DFT results

MGGAC run on Cd3Se3TeZn (space group Cm, monoclinic), under uniaxial strain of -1.5% in the [100] direction finished: calculated direct gap E_g,dir = 1.702 eV
r²SCAN run on BiGa3P2 (space group P3m1, trigonal) finished: density = 5.582 g/cm3, avg. NN distance r_NN = 2.417 Å, a-axis lattice constant = 4.052 Å, lattice parameter c = 10.04 Å, mean Bi-site bond distance (CN = 4) = 2.644 Å
PBEsol run on AsCuGeSe (space group R3m, rhombohedral) finished: V/N = 21 Å³/atom
EAM (force field) run on MgAg2Al2 intermetallic (space group C2/m, monoclinic), under biaxial strain of +2.4% in the (001) plane (remark: doubtful: it relaxed to a cell whose proportions differ from the given one's by over 8%) finished: total energy per atom referenced to zero strain = 7.197 meV per atom, mean in-plane stress σ_∥ (positive = tensile) = 2.669 GPa
r²SCAN run on AgKOS3Zn3 (space group Cm, monoclinic) (remark: doubtful: the cell and its end members may not have kept one structure) finished: ΔH_mix relative to KAgZn3O4 (Cm) and KAgZn3S4 (Cm) = 42.51 meV per atom
HSE06 run on W2AuPd3 intermetallic (space group Pmm2, orthorhombic) finished: V/N = 15 Å³/atom
rev-vdW-DF2 run on tantalum indium fluoride TaIn2F8 (space group C2/m, monoclinic) finished: V/N = 16 Å³/atom
HISS+SOC run on Ag2Ga2STe3 (space group C2, monoclinic), at 3 GPa finished: calculated direct gap E_g,dir = 1.865 eV
HSE06 run on Al2AsInP2 (space group Imm2, orthorhombic) finished: calculated direct gap E_g,dir = 1.920 eV
HSE06 run on LaPdNi4 (space group Cmmm) finished: calculated electronic band gap = 0.0 eV
LDA run on YCuTe2 (space group P3m1) finished: V/N = 27 Å³/atom
PBEsol run on Cd2SeTe2Zn (space group I-4m2, tetragonal), under +1.2% shear between [001] and [100] (remark: without LO-TO splitting) finished: highest phonon wavenumber at q = 0 (without LO–TO splitting) = 186 cm⁻¹